Task: estimate the r2SCAN result for HfPdGa2(110) surface in No. 62.
Answer: E_surf 1.61 J m-2

Q: What does r2SCAN give for the (210) surface of AcGaN in P4/nmm (remark: perhaps lowered by a distortion)?
A: The E_surf is 0.62 J m-2.

Q: What does RPBE give for BiIn3Te2(001) surface in No. 139?
A: The E_surf is 0.15 J m-2.

Task: estimate the r2SCAN+rVV10 result for Ag3BiSe4(100) surface in No. 121.
Answer: E_surf 0.39 J m-2

Q: What does r2SCAN give for defect spinel Zn2Ti3O8(100) surface?
A: The E_surf is 1.03 J m-2.

Q: What does r2SCAN give for B20 CoGe(100) surface in No. 198 (spin-restricted)?
A: The E_surf is 1.41 J m-2.

Task: estimate the RPBE result for Fe9Co7(100) surface in No. 221.
Answer: E_surf 2.35 J m-2

Task: estimate the r2SCAN result for MgAl2O4 spinel(100) surface (different surface termination).
Answer: E_surf 1.69 J m-2
When MgAl2O4 (spinel, Fd-3m) is measured, the mean surface energy is 1.8 J/m² (surface enthalpy, derived indirectly, oxide melt solution calorimetry).

Q: What does r2SCAN+rVV10 give for Ag2HgSnSe3S(110) surface in No. 8?
A: The E_surf is 0.39 J m-2.

Task: estimate the r2SCAN result for antiperovskite Er3InN(211) surface.
Answer: E_surf 1.53 J m-2

Q: What does r2SCAN give for EuH2(100) surface in No. 62?
A: The E_surf is 0.66 J m-2.

Q: What does r2SCAN give for the (010) surface of K3InP2 in Ibam?
A: The E_surf is 0.23 J m-2.

Task: estimate the r2SCAN result for CeCuAsH(01-13) surface in No. 164.
Answer: E_surf 0.99 J m-2

Q: What does r2SCAN give for PdAl3(001) surface in No. 11?
A: The E_surf is 1.11 J m-2.

Task: estimate the r2SCAN result for NdNiRu(013) surface in No. 74.
Answer: E_surf 1.56 J m-2

Task: estimate the r2SCAN+U result for the (01-12) surface of Ca2MnF6 in P-3m1.
Answer: E_surf 0.55 J m-2